Simulation summary

Compound; Space group; Case; Functional; Remark; Result
Y₄Pd₂Ag(101̄1) slab; R3̄m, no. 166; 4.2 Å thin film; HSE06; -; density of states within about 0.2 eV of the Fermi level 0.747 states/eV per atom
RuNi₄Al₅; P4/mmm, no. 123; -; r2SCAN+rVV10; -; density of states within about 0.2 eV of the Fermi level 0.464 states/eV per atom
WSnS₃Se(110) slab; Imm2, no. 44; 10.2 Å thin film; HSE06; -; density of states within about 0.2 eV of the Fermi level 0.180 states/eV per atom
Ta2Mo3; R-3m; (0001) surface, 18.5 Å film; HSE12s; -; density of states within about 0.2 eV of the Fermi level 0.542 states/eV per atom
In₃Ga₂Te₃Se₂(100) slab; I4/mmm, no. 139; 4.2 Å thin film; r2SCAN; doubtful; density of states within about 0.2 eV of the Fermi level 0.330 states/eV per atom
TaCo₆Ge₆(101̄1) slab; P6/mmm, no. 191; 7.5 Å thin film; r2SCAN; -; density of states within about 0.2 eV of the Fermi level 0.634 states/eV per atom
PtCoGe(112̄0) slab; P3m1, no. 156; 6.1 Å thin film; HSE12s; -; "density of states within about 0.2 eV of the Fermi level 0.340 states/eV per atom; spin polarisation near the Fermi level -3.58 %; largest spin moment on one atom 2.404 μB"
Ba₅As₂(001) slab; C2/c, no. 15; 4.3 Å thin film; PBEsol; -; density of states within about 0.2 eV of the Fermi level 1.217 states/eV per atom
HfPdSi₂(010) slab; Pmc2₁, no. 26; 20.9 Å thin film; HSE06; -; density of states within about 0.2 eV of the Fermi level 0.417 states/eV per atom
Nb₂RuAl₃; -; thin film exposing the (101̄0) face, around 13 Å in thickness, indices relative to the ordered structure's axes, outermost Al exchanged for Si; PBEsol; -; density of states within about 0.2 eV of the Fermi level 0.628 states/eV per atom
Ti₂TaBi(110) slab; P4/mmm, no. 123; 12.3 Å thin film; HSE06; -; density of states within about 0.2 eV of the Fermi level 0.513 states/eV per atom
Sc2CoAs; Amm2; (010) surface, 10.7 Å film; r2SCAN+rVV10; -; "density of states within about 0.2 eV of the Fermi level 0.479 states/eV per atom; spin polarisation near the Fermi level -39.39 %; largest spin moment on one atom 1.834 μB"
RhAu₃Cu₄(100) slab; C2/m, no. 12; 4.0 Å thin film; r2SCAN+SOC; -; density of states within about 0.2 eV of the Fermi level 0.541 states/eV per atom
RuNbO₄(100) slab; P4̄2₁m, no. 113; 7.2 Å thin film; r2SCAN+D3(BJ); -; density of states within about 0.2 eV of the Fermi level 0.475 states/eV per atom
Ag₃In(001) slab; Pmmn, no. 59; 10.2 Å thin film; r2SCAN; -; density of states within about 0.2 eV of the Fermi level 0.279 states/eV per atom
Sn₃P₄; R3̄m, no. 166; -; HISS; -; density of states within about 0.2 eV of the Fermi level 0.129 states/eV per atom
VGaO2; -; (11-20) film, about 8 Å thick (on the ordered crystal's own axes); r2SCAN; -; density of states within about 0.2 eV of the Fermi level 0.297 states/eV per atom
Hf3TiP4; P3m1; (11-20) surface, 5.4 Å film; r2SCAN; -; density of states within about 0.2 eV of the Fermi level 0.416 states/eV per atom
Rh₂CuAl(110) slab; Fm3̄m, no. 225; 10.4 Å thin film; PBEsol; doubtful; density of states within about 0.2 eV of the Fermi level 0.957 states/eV per atom
Zr₃O(112̄0) slab; P6₃22, no. 182; 5.6 Å thin film; HSE06; -; density of states within about 0.2 eV of the Fermi level 0.485 states/eV per atom
CaZn2GaAl; Imm2; (100) surface, 12.2 Å film; optB86b-vdW; doubtful; density of states within about 0.2 eV of the Fermi level 0.421 states/eV per atom
Ti₂Ru₃Ni₂Al₃; P4mm, no. 99; -; HSE06; -; density of states within about 0.2 eV of the Fermi level 0.193 states/eV per atom
iridium monoboride; -; thin film exposing the (100) face, ~8 Å thick, outermost Ir replaced by Pt; HSE03; -; density of states within about 0.2 eV of the Fermi level 0.239 states/eV per atom
TaNb5W2; I4/mmm; (100) surface, 9.1 Å film; r2SCAN; -; density of states within about 0.2 eV of the Fermi level 0.945 states/eV per atom
Tl2WBr6; I4/m; (101) surface, 17.6 Å film; BEEF-vdW; -; density of states within about 0.2 eV of the Fermi level 1.264 states/eV per atom
Mn₂AlSi(100) slab; I4/mmm, no. 139; 7.5 Å thin film; SOGGA; -; "density of states within about 0.2 eV of the Fermi level 0.677 states/eV per atom; spin polarisation near the Fermi level -7.10 %; largest spin moment on one atom 3.126 μB"
FePtNi2; I4/mmm; -; HSE06; -; "density of states within about 0.2 eV of the Fermi level 0.290 states/eV per atom; spin polarisation near the Fermi level -33.63 %; largest spin moment on one atom 3.519 μB"
TiNiCuAl(110) slab; F4̄3m, no. 216; 10.4 Å thin film; r2SCAN+rVV10; -; density of states within about 0.2 eV of the Fermi level 0.584 states/eV per atom
AgTeF6; Fm-3m; (001) surface, 8.6 Å film; PBEsol; -; density of states within about 0.2 eV of the Fermi level 0.279 states/eV per atom
SrPdMnGe₂; I4̄m2, no. 119; -; r2SCAN; -; "density of states within about 0.2 eV of the Fermi level 0.384 states/eV per atom; spin polarisation near the Fermi level 29.56 %; largest spin moment on one atom 3.689 μB"
PtNi3Cu2Al4; P3m1; (11-20) surface, 8.0 Å film; LDA; -; density of states within about 0.2 eV of the Fermi level 0.514 states/eV per atom
IrNi₅Zn₄; P4/mmm, no. 123; -; HSE06; -; density of states within about 0.2 eV of the Fermi level 0.425 states/eV per atom